Calculated properties

| compound | symmetry | case | method | result |
|---|---|---|---|---|
| LiInS | P4/nmm | - | r2SCAN+rVV10 | mass density 4.12 g cm⁻³; energy above the convex hull of competing phases 166 meV atom⁻¹; energy of cohesion 3.29 eV/atom |
| BaCaPb2Sn2 | P-3m1 | - | r2SCAN meta-GGA | K0 36 GPa |
| BaBiCuF7 | P21/c | - | r2SCAN meta-GGA | V/N 15 Å³/atom |
| BaSb2Te4 | Pnma | no spin | HSEsol | calculated band gap Eg 0.5 eV |
| Al2Ge3N4 | R-3m | - | r2SCAN meta-GGA | E_form -0.5 eV/atom |
| LiTaMnH6 | F-43m | - | r2SCAN meta-GGA | magnetic moment 0.1 μ_B/atom |
| (100) Ti2Co3CuAl2 surface | Pn-3m | - | r2SCAN meta-GGA | E_surf 2.6 J/m^2 |
| Al2NbWO4Cl8 | C2/m | - | r2SCAN+U+rVV10 | K0 46 GPa |
| (111) MnTiN2 surface | P2/c | - | r2SCAN meta-GGA | E_surf 1.1 J/m^2 |
| Zr2SiSe6 | P21/c | - | r2SCAN+rVV10 | calculated band gap Eg 0.7 eV |
| TiMo6S8 | R-3 | - | r2SCAN meta-GGA | E_form -0.9 eV/atom |
| Nb3Mn3C | I41md | - | r2SCAN meta-GGA | G 117 GPa; tensile modulus 279 GPa |